formula & symmetry & system & functional & remark & net reaction energy per atom removed [eV] \\
\hline
fluorinated wurtzite ZnO(10-10), with 11.9 F per nm² & - & reaction Zn* + 2 F* + Si(CH3)3(OCH3)(g) → Zn vacancy + ZnF(OCH3)(g) + SiF(CH3)3(g) at a top Zn atom (originally bonded to 4 F and 1 O), 1.34 nm² cell & r²SCAN+rVV10 & this method missed its lab check on which materials etch; the surface is metastable, as it has a lower form & 2.58 \\
surface-fluorinated α-Al$_2$O$_3$(0001), 10.2 F nm⁻² & - & reaction Al* + 3 F* + 2 Ga(NMe2)3(g) → Al vacancy + AlF(NMe2)2(g) + 2 GaF(NMe2)2(g) at a top Al atom (originally bonded to 3 F and 3 O), in a rebuilt form of the surface, 1.37 nm² cell & RPBE//r²SCAN+rVV10 & r2SCAN+rVV10 missed its lab check on which materials etch; the starting site has a lower form; the surface has many rebuilt forms, and lower ones may exist & 3.13 \\
fluorinated m-HfO$_2$($\bar{1}$11) with 18.3 F/nm² & - & reaction Hf* + 4 F* + TMEDA(g) → Hf vacancy + HfF4(TMEDA)(g) (TMEDA = tetramethylethylenediamine) at a top Hf atom (originally bonded to already come out onto the surface, 6.3 Å from its site, and has 6 F), in a rebuilt form of the surface, 1.31 nm² cell & HSE06-D3(BJ)//r²SCAN+rVV10 & not checked against measurements; the surface has many rebuilt forms, and lower ones may exist; the surface is metastable, as it has a lower form & 0.72 \\
six-coordinated surface site of ScF$_3$(100) & - & reaction Sc* + 3 F* + 3 HCl(g) → Sc vacancy + ScCl3(g) + 3 HF(g) at a top Sc atom (originally bonded to 6 F), 1.62 nm² cell & r²SCAN+rVV10 & this method missed its lab check on which materials etch; includes a rearrangement of the surface; the vacancy's form may be peculiar to r2SCAN+rVV10 & 4.96 \\
crystalline Ga$_2$O$_3$ & C2/m & etch reaction 1/2 Ga2O3(s) + 3 CF3COOH(g) → Ga(CF3COO)3(g) + 1.5 H2O(g) & r²SCAN+rVV10 & - & 0.65 \\
crystalline Sc$_2$O$_3$ & Ia-3 & etch reaction 1/2 Sc2O3(s) + 3 HCOOH(g) → Sc(HCOO)3(g) + 1.5 H2O(g) & RPBE//r²SCAN+rVV10 & only r2SCAN+rVV10 has a lab check's verdict & 0.19 \\
(100) facet of HfF$_4$ & - & reaction Hf* + 4 F* + 4 SiCl4(g) → Hf vacancy + HfCl4(g) + 4 SiFCl3(g) at a top Hf atom (originally bonded to 6 F), 1.52 nm² cell & ωB97M-V//r²SCAN+rVV10 & r2SCAN+rVV10 missed its lab check on which materials etch & 2.35 \\
α-AlF3(01-12) with one added AlF3 unit & - & reaction Al* + 3 F* + 2 HCl(g) → AlFCl2(g) + 2 HF(g) at the added Al atom (originally bonded to 5 F), 1.92 nm² cell & rev-vdW-DF2//r²SCAN+rVV10 & r2SCAN+rVV10 missed its lab check on which materials etch & 3.33 \\
rutile-structured SnO$_2$(110) after surface fluorination to 9.3 F/nm² & - & reaction Sn* + 4 F* + 2 Hacac(g) → Sn vacancy + SnF2(acac)2(g) + 2 HF(g) at a top Sn atom (originally bonded to 5 O and 1 F), 1.29 nm² cell & HSE06-D3(BJ)//r²SCAN+rVV10 & r2SCAN+rVV10 missed its lab check on which materials etch; sensitive to the slab's thickness & 4.81 \\
HfF$_4$ (amorphous) & - & reaction Hf* + 4 F* + 2 HNMe2(g) → Hf vacancy + HfF2(NMe2)2(g) + 2 HF(g) at a top Hf atom (originally bonded to 6 F), 1.39 nm² cell & r²SCAN+rVV10 & this method missed its lab check on which materials etch; one site of one small amorphous model & 5.25 \\
(0001) facet of LaF$_3$ & - & reaction La* + 3 F* + 3 CH3OH(g) → La vacancy + La(OCH3)3(g) + 3 HF(g) at a top La atom (originally bonded to 9 F), 1.33 nm² cell & HSE06-D3(BJ)//r²SCAN+rVV10 & r2SCAN+rVV10 missed its lab check on which materials etch & 7.73 \\
(110) facet of MgF$_2$ & - & reaction Mg* + 2 F* + 2 SiH4(g) → Mg vacancy + MgH2(g) + 2 SiH3F(g) at a top Mg atom (originally bonded to 5 F), 1.58 nm² cell & ωB97M-V//r²SCAN+rVV10 & r2SCAN+rVV10 missed its lab check on which materials etch & 7.01 \\
bulk TiO2 & I41/amd & etch reaction TiO2(s) + 4 HCOOH(g) → Ti(HCOO)4(g) + 2 H2O(g) & rev-vdW-DF2//r²SCAN+rVV10 & only r2SCAN+rVV10 has a lab check's verdict & 0.83 \\
bulk MnCl2 & R-3m & etch reaction MnCl2(s) + 2 NH3(g) → MnCl2(NH3)2(g) & r²SCAN+rVV10 & - & 0.26 \\
crystalline LiF & Fm-3m & etch reaction LiF(s) + HCOOH(g) → Li(HCOO)(g) + HF(g) & RPBE//r²SCAN+rVV10 & only r2SCAN+rVV10 has a lab check's verdict & 1.98 \\
(01$\bar{1}$2) facet of InF$_3$ & - & reaction In* + 3 F* + 2 H(Me2amd)(g) → In vacancy + InF(Me2amd)2(g) + 2 HF(g) (Me2amd = N,N'-dimethylacetamidinate) at a top In atom (originally bonded to 6 F), 1.17 nm² cell & HSE06-D3(BJ)//r²SCAN+rVV10 & r2SCAN+rVV10 missed its lab check on which materials etch & 3.95 \\
fluorinated m-HfO$_2$($\bar{1}$11) with 18.3 F/nm² & - & reaction Hf* + 4 F* + 2 HCOOH(g) → Hf vacancy + HfF2(HCOO)2(g) + 2 HF(g) at a top Hf atom (originally bonded to already come out onto the surface, 6.3 Å from its site, and has 6 F), in a rebuilt form of the surface, 1.31 nm² cell & RPBE//r²SCAN+rVV10 & r2SCAN+rVV10 missed its lab check on which materials etch; the surface has many rebuilt forms, and lower ones may exist; the surface is metastable, as it has a lower form & 1.83 \\
pristine MgO(100) surface & - & reaction Mg* + 2 Htfac(g) → Mg vacancy holding 2 H + Mg(tfac)2(g) (tfac = trifluoroacetylacetonate) at a top Mg atom (originally bonded to 5 O), 1.41 nm² cell & r²SCAN+rVV10 & this method missed its lab check on which materials etch & -0.21 \\
crystalline CoCl$_2$ & R-3m & etch reaction CoCl2(s) + Hacac(g) → CoCl(acac)(g) + HCl(g) & ωB97M-V//r²SCAN+rVV10 & only r2SCAN+rVV10 has a lab check's verdict & 2.03 \\
crystalline NiCl$_2$ & R-3m & etch reaction NiCl2(s) + 2 HBr(g) → NiBr2(g) + 2 HCl(g) & ωB97M-V//r²SCAN+rVV10 & only r2SCAN+rVV10 has a lab check's verdict & 2.34 \\
δ-ZnCl$_2$ cut to expose its (100) plane & - & reaction Zn* + 2 Cl* + 2 Hacac(g) → Zn vacancy + Zn(acac)2(g) + 2 HCl(g) at a top Zn atom (originally bonded to 4 Cl), 1.82 nm² cell & ωB97M-V//r²SCAN+rVV10 & r2SCAN+rVV10 missed its lab check on which materials etch & 2.71 \\
MgCl2(10-14) & - & reaction Mg* + 2 Cl* + NH3(g) → Mg vacancy + MgCl2(NH3)(g) at a top Mg atom (originally bonded to 5 Cl), 1.56 nm² cell & HSE06-D3(BJ)//r²SCAN+rVV10 & not checked against measurements & 2.19 \\
beta-ZrF$_4$ ($\bar{1}$11) & - & reaction Zr* + 4 F* + SiCl4(g) → Zr vacancy + ZrF3Cl(g) + SiFCl3(g) at a top Zr atom (originally bonded to 6 F), 1.80 nm² cell & HSE06-D3(BJ)//r²SCAN+rVV10 & r2SCAN+rVV10 missed its lab check on which materials etch & 2.13 \\
AlOF (amorphous) & - & reaction Al* + 3 F* + 2 SiH4(g) → Al vacancy + AlH2F(g) + 2 SiH3F(g) at a top Al atom (originally bonded to 4 F and 2 O), in a rebuilt form of the surface, 1.39 nm² cell & RPBE//r²SCAN+rVV10 & r2SCAN+rVV10 missed its lab check on which materials etch; one site of one small amorphous model & 4.18 \\
(110) facet of ZnF$_2$ & - & reaction Zn* + 2 F* + HCl(g) → Zn vacancy + ZnFCl(g) + HF(g) at a top Zn atom (originally bonded to 5 F), 1.65 nm² cell & ωB97M-V//r²SCAN+rVV10 & r2SCAN+rVV10 missed its lab check on which materials etch & 3.17 \\